Crystal & Case & Method & Remark & Result \\
\hline
H_i in a melt-quenched a-InGaZnO$_4$ model, dT/dt = -3 K/ps during the quench & averaged over O sites with 2 Ga + 2 Zn neighbours & r²SCAN & a learned potential made the glass; not checked against measurements & E − ⟨E⟩ over O sites at q = +1 0.22 eV \\
clean Ru(0001) & C atom (in C12H13Ru; bonded to H and 2 C, and to 2 Ru of the surface; one of 2 alike) of reacted (benzene)(1,3-cyclohexadiene)ruthenium (split into C12H13Ru (on Ru) and H (on Ru)), adsorbed at a surface density of 0.99 × 10¹⁴ per cm² & RPBE ΔSCF on r2SCAN+rVV10 geometries & its lab check passed, but had no case like this; other products may be lower & C 1s XPS peak position on a Fermi-referenced binding-energy scale calibrated with one measured line 284.70 eV \\
α-cristobalite SiO$_2$(101) surface with 2.4 OSi(CH3)3 and 2.4 OH groups per nm² & C atom (in C6H10; bonded to 2 C, and to Si of the surface) of reacted 3-hexyne (turned into C7H13 (with CH3 from the slab, on Si)), adsorbed at a surface density of 0.61 × 10¹⁴ per cm² & PBEsol ΔSCF on r2SCAN+rVV10 geometries & not checked against measurements; one of several forms of this termination; other products may be lower & core-level C 1s binding-energy shift (relative to C bonded to 2 C in gaseous hexyne) -1.56 eV \\
m-hafnium oxide & interstitial Co (Co$_{i}$) diffusion, path: the lowest for long-range travel along one line, charge +2 & r²SCAN & a change of spin could lower the barrier; a rival form or path lies close; not checked against measurements & activation volume for migration (positive when the barrier increases with pressure) 6.5 Å^3 \\
F-terminated α-Al$_2$O$_3$(0001) (15.3 F/nm²) & ligand transfer F* + SiCl4 → Cl* + SiFCl3, which hands Cl to a top Al atom (originally bonded to 3 O and 3 F; already with 1 Cl in place of as many F), 1.37 nm² surface cell & r2SCAN+rVV10 & a surface atom is also pulled from its site; the product has a lower form & change in zero-point energy from the separated reactants to the separated products -0.02 eV \\